Simulation summary

cubic cesium silver antimony bromide (-3% biaxial strain in the (001) plane) was studied in r²SCAN, where its strain energy E_s equals 11.36 meV atom⁻¹ and its average in-plane normal stress (+ tensile, − compressive) equals -1.843 GPa. A 2D sheet of TiPtSe₂Te₂ (+4% uniaxial strain along a shortest lattice vector, other dimensions held) was studied in r²SCAN, where its strain energy E_s equals 11.01 meV atom⁻¹ and its 2D uniaxial stress σ (positive in tension) equals 2.364 N/m. Within WC, Pb₂SSe (space group P4/mmm) (+1% uniaxial strain along [001]) is found to have a strain energy E_s of 1.157 meV atom⁻¹ and a stress along the uniaxial loading direction (positive for tension) of 1.306 GPa. nickel digermanide (NiGe₂) (space group Cmce) (+2% biaxial strain in the (001) plane) was studied in GGA-PBEsol (remark: doubtful), where its strain energy E_s equals 8.585 meV atom⁻¹. Nb₂W₃C₂N₃ (space group Pm) (+3% biaxial strain in the (010) plane) was studied in LDA (remark: doubtful), where its strain energy E_s equals 45.37 meV atom⁻¹. Within GGA-PBEsol, B1 lithium hydride (-1% biaxial strain in the (001) plane) is found to have a strain energy E_s of 0.493 meV atom⁻¹ and an average in-plane normal stress (+ tensile, − compressive) of -1.033 GPa. Within PET-OMat-S (machine-learned potential), calcite-type gallium borate (space group R3̄c) (+3% biaxial strain in the (0001) plane, other dimensions held) is found to have a strain energy E_s of 25.87 meV atom⁻¹ and an average in-plane normal stress (+ tensile, − compressive) of 14.10 GPa. Within MACE-MPA-0 (machine-learned potential), rock-salt potassium fluoride (+2.4% biaxial strain in the (111) plane) is found to have a strain energy E_s of 3.671 meV atom⁻¹ and an average in-plane normal stress (+ tensile, − compressive) of 1.199 GPa. Ti₂ZrCN₂ (space group I4/mmm) (-4.5% biaxial strain in the (110) plane) was studied in SevenNet-0 (machine-learned potential), where its strain energy E_s equals 102.9 meV atom⁻¹ and its average in-plane normal stress (+ tensile, − compressive) equals -37.02 GPa. Within GGA-PBEsol, CuPt-ordered InGaAs₂ (+2% biaxial strain in the (0001) plane) is found to have a strain energy E_s of 7.423 meV atom⁻¹ and an average in-plane normal stress (+ tensile, − compressive) of 2.329 GPa. Within GGA-PBEsol, Sr₂TiSnO₆ (space group P4/mmm) (+6.75% shear strain between [110] and [001]) is found to have a strain energy E_s of 18.13 meV atom⁻¹ and a shear stress of 6.809 GPa. Mn₃Ni₆InGa₂ (space group P3̄m1) (-1.2% biaxial strain in the (0001) plane) was studied in MACE-MPA-0 (machine-learned potential), where its strain energy E_s equals 3.457 meV atom⁻¹ and its average in-plane normal stress (+ tensile, − compressive) equals -3.615 GPa. Within GGA-PBEsol, a sheet of WSSe (-1.5% biaxial strain in its plane) is found to have a strain energy E_s of 7.480 meV atom⁻¹ and a mean normal membrane stress (tension positive) of -2.690 N/m. Within GGA-PBEsol, SiGe (space group P6₃/mmc) (-1.2% uniaxial strain along [11-20]) is found to have a strain energy E_s of 1.484 meV atom⁻¹ and a stress along the uniaxial loading direction (positive for tension) of -1.820 GPa. Within PET-MAD-S 1.6+D3(BJ) (machine-learned potential), Mo₄S₅Se₃ (space group Pm) (+1.6% biaxial strain in the (001) plane, other dimensions held) is found to have a strain energy E_s of 7.098 meV atom⁻¹ and an average in-plane normal stress (+ tensile, − compressive) of 3.578 GPa. Within GGA-PBEsol, TaNbO5 (space group Pmn21) (+0.75% biaxial strain in the (010) plane) is found to have a strain energy E_s of 2.059 meV atom⁻¹ and an average in-plane normal stress (+ tensile, − compressive) of 3.497 GPa. A 2D sheet of SiV₂MoO₁₀ (+3% uniaxial strain in its plane, at right angles to a shortest lattice vector, other dimensions held) was studied in GGA-PBEsol, where its strain energy E_s equals 2.562 meV atom⁻¹ and its 2D uniaxial stress σ (positive in tension) equals 1.255 N/m. Within SCAN, Sn₇Si (space group P3m1) (-1.5% biaxial strain in the (0001) plane) is found to have a strain energy E_s of 5.093 meV atom⁻¹ and an average in-plane normal stress (+ tensile, − compressive) of -1.664 GPa. Within PET-OMat-S (machine-learned potential), TaNbP₄ (space group Cm) (+1.5% uniaxial strain along [100], other dimensions held) is found to have a strain energy E_s of 3.420 meV atom⁻¹ and a stress along the uniaxial loading direction (positive for tension) of 4.437 GPa. PbGeO3 (space group Pm-3m) (-2% uniaxial strain along [001]) was studied in GGA-PBEsol, where its strain energy E_s equals 3.074 meV atom⁻¹. Within PET-OMat-S (machine-learned potential), SnWO₅ (space group Pm) (+2.4% uniaxial strain along [001]) is found to have a strain energy E_s of 2.143 meV atom⁻¹ and a stress along the uniaxial loading direction (positive for tension) of 1.965 GPa. TiWO₅ (space group Pmn2₁) (+0.8% biaxial strain in the (001) plane) was studied in PET-OMat-S (machine-learned potential), where its strain energy E_s equals 1.651 meV atom⁻¹ and its average in-plane normal stress (+ tensile, − compressive) equals 2.330 GPa. Within PET-OMat-S (machine-learned potential), thortveitite-type indium disilicate (-3% biaxial strain in the (100) plane) is found to have a strain energy E_s of 15.80 meV atom⁻¹ and an average in-plane normal stress (+ tensile, − compressive) of -6.946 GPa. Mo4Se7Te (space group Pm) (+4.5% biaxial strain in the (001) plane, other dimensions held) was studied in SevenNet-0+D3(BJ) (machine-learned potential), where its strain energy E_s equals 51.57 meV atom⁻¹ and its average in-plane normal stress (+ tensile, − compressive) equals 8.055 GPa. Ga₃AlAsSb₃ (space group R3m) (+3% biaxial strain in the (0001) plane, other dimensions held) was studied in GGA-PBEsol, where its strain energy E_s equals 19.20 meV atom⁻¹ and its average in-plane normal stress (+ tensile, − compressive) equals 3.611 GPa. tetragonal SrTiO3 (space group I4/mcm) (+1.5% shear strain between [110] and [001]) was studied in PET-OMAD-S (machine-learned potential), where its strain energy E_s equals 0.832 meV atom⁻¹ and its shear stress equals 1.520 GPa. tetrataenite (NiFe) (+1.6% uniaxial strain along [001]) was studied in SevenNet-0 (machine-learned potential), where its strain energy E_s equals 1.295 meV atom⁻¹ and its stress along the uniaxial loading direction (positive for tension) equals 2.220 GPa. Within MACE-MPA-0 (machine-learned potential), Sc₆InN₇ (space group R3̄m) (+3% biaxial strain in the (0001) plane, other dimensions held) is found to have a strain energy E_s of 30.61 meV atom⁻¹ and an average in-plane normal stress (+ tensile, − compressive) of 13.18 GPa. ZrTi₄N₅ (space group I4/m) (+2.4% uniaxial strain along [100]) was studied in PET-MAD-S 1.6 (machine-learned potential), where its strain energy E_s equals 6.992 meV atom⁻¹ and its stress along the uniaxial loading direction (positive for tension) equals 9.174 GPa. Within PET-OMAD-S (machine-learned potential), MoGaAs (space group I4mm) (-1.6% biaxial strain in the (110) plane) is found to have a strain energy E_s of 10.14 meV atom⁻¹ and an average in-plane normal stress (+ tensile, − compressive) of -7.081 GPa. GeSiO4 (space group Cmmm) (-0.75% biaxial strain in the (001) plane) was studied in PET-OMat-S (machine-learned potential), where its strain energy E_s equals 1.220 meV atom⁻¹ and its average in-plane normal stress (+ tensile, − compressive) equals -2.992 GPa. Br2Cl3F3 (space group Cm) (-3.6% uniaxial strain along [010], other dimensions held) was studied in PBE+D3(BJ), where its strain energy E_s equals 2.238 meV atom⁻¹ and its stress along the uniaxial loading direction (positive for tension) equals -0.606 GPa.